Calculated properties

Within DFT-r2SCAN, dehydrated K-natrolite (K2Al2Si3O10) is found to have a constant-volume specific heat capacity at 298 K of 0.739 J g⁻¹ K⁻¹.
Within DFT-r2SCAN, intermetallic Cu2Al3 (P-3m1) is found to have a root-mean-square displacement of Cu along one axis at 0 K of 0.044 angstrom and a root-mean-square displacement of Al along one axis at 0 K of 0.053 angstrom.
Within r²SCAN + spin-orbit coupling, electrons in Cu2MgRh4S8 (R-3m) (remark: The undoped crystal's own electrons and holes change the coefficient by 10 μV/K or more up to 10¹⁸ per cm³ at 300 K, up to 10¹⁹ at 600 K and up to 10²⁰ at 900 K, and the second set's often at heavier doping and lower temperature too. Those values hang on the gap, and on giving electrons and holes the same relaxation time. r2SCAN usually makes a gap too narrow. HSE06 gives these bands a gap of 0.98 eV) is found to have a Seebeck coefficient at 600 K and a carrier concentration of 1e+18 cm⁻³ of -221 μV K⁻¹, a Seebeck coefficient at 600 K and a carrier concentration of 1e+19 cm⁻³ of -270 μV K⁻¹, a Seebeck coefficient at 600 K and a carrier concentration of 1e+20 cm⁻³ of -230 μV K⁻¹ and a Seebeck coefficient at 600 K and a carrier concentration of 1e+21 cm⁻³ of -78 μV K⁻¹.
Conduction-band electrons in CrB-type VB (Cmcm) was studied in HSE06 + spin-orbit coupling, where its Seebeck coefficient at 300 K and a carrier concentration of 1e+18 cm⁻³ equals -18 μV K⁻¹, its Seebeck coefficient at 300 K and a carrier concentration of 1e+19 cm⁻³ equals -18 μV K⁻¹, its Seebeck coefficient at 300 K and a carrier concentration of 1e+20 cm⁻³ equals -18 μV K⁻¹ and its Seebeck coefficient at 300 K and a carrier concentration of 1e+21 cm⁻³ equals -15 μV K⁻¹.